1. monoclinic hafnia, Ca–Ba defect pair (CaHf–BaHf): HSE06 (remark: the host may rearrange around Ba_Hf–Ca_Hf(-2)) ε(4-/2-) − E_v 2.34 eV, E_c − ε(4-/2-) 3.34 eV